We ran r2SCAN on Zn<sub>3</sub>Hg<sub>3</sub>SeS<sub>3</sub>Te<sub>2</sub> (Cm, No. 8) and found that its V/N is 26.2 Å³ per atom. We ran r²SCAN+rVV10 on a Si substitutional on Sb (Si<sub>Sb</sub>) in stibioclaudetite (SbAsO<sub>3</sub>) (1 out of 8) (remark: doubtful: it includes the strain energy of another functional's geometry) and found that its substitution energy E<sub>sub</sub> is -0.93 eV.